Calculated properties

Q: What does LC-ωPBE-D3(BJ)/SMD//B3LYP-D4 give for the aqueous cleavage of the Ga-P bond of Ga(OH)2(H2O)-PH2 (a cluster model of GaP) by water (6 further explicit waters, in pure water, hydrolysis) (remark: this method missed its lab check; includes the metal's uptake of water; the metal may hold too few waters)?
A: The ΔG(separated reactants → intermediate) at 25 °C (bond intact, no new groups on the metal other than aqua ligands) is -8.6 kJ mol⁻¹.

Q: What does ωB97M-V/C-PCM//B3LYP-D4 give for the Ga(OH)<sub>2</sub>(H<sub>2</sub>O)-PH<sub>2</sub> + Br<sub>2</sub> reaction in water (Ga–P bond oxidation, cluster model of GaP) (explicit solvation by 3 extra waters, 1 molar etchant, oxidation in more than one elementary step) (remark: this method missed its lab check; includes the metal's uptake of water; the metal may hold too few waters)?
A: The Gibbs energy of the intermediate relative to the separated reactants (with the bond whole and no new group other than water on the metal after the oxidant has split, 25 °C) is -173.3 kJ/mol.

Task: estimate the r²SCAN-D4/SMD//B3LYP-D4 result for the aqueous cleavage of the Ge-O bond of Ge(SiH3)3-OH (a cluster model of SiGe) by acid hydrolysis with H3O⁺ (3 further explicit waters, etchant at 1 mol/L, associative path) (remark: this method missed its lab check; a structure keeps a stray imaginary mode).
Answer: Gibbs free energy of the intermediate (adduct) relative to the separated reactants at 25 °C 25.7 kJ mol⁻¹